Simulation summary

* SnIrTe (P21/c): G₀W₀@HSE06 with spin-orbit coupling E_inv (G0W0, negative for inverted bands) 1.22 eV, G0W0 class margin 1.22 eV
* monoclinic zinc diarsenide (P2₁/c, no. 14): G₀W₀@HSE06 with spin-orbit coupling E_inv (G0W0, negative for inverted bands) 1.16 eV, G0W0 class margin 1.16 eV
* tetragonal In₂SeSn (I-42d, no. 122): G₀W₀@HSE06 with spin-orbit coupling E_inv (G0W0, negative for inverted bands) 0.06 eV, G0W0 class margin 0.06 eV
* rhombohedral Ge₅Te₆ (R-3m, no. 166): G₀W₀@HSE06 with spin-orbit coupling E_inv (G0W0, negative for inverted bands) -0.38 eV, G0W0 class margin 0.38 eV
* cubic BiInLi₂ (Fm-3m, no. 225): G₀W₀@HSE06 with spin-orbit coupling E_inv (G0W0, negative for inverted bands) -0.69 eV, G0W0 class margin 0.60 eV
* half-Heusler BiHfIr (F-43m, no. 216): G₀W₀@HSE06 with spin-orbit coupling E_inv (G0W0, negative for inverted bands) 0.03 eV, G0W0 class margin 0.03 eV
* chalcopyrite lithium indium telluride: G₀W₀@HSE06 with spin-orbit coupling E_inv (G0W0, negative for inverted bands) 2.57 eV, G0W0 class margin 2.57 eV
* rhombohedral AsHgInSe (R3m, no. 160): G₀W₀@HSE06 with spin-orbit coupling E_inv (G0W0, negative for inverted bands) 0.19 eV